First-principles data

Crystal	Space group	Method	DOS at EF [per eV per atom]
Zr3NbCu2	#123	r²SCAN	1.00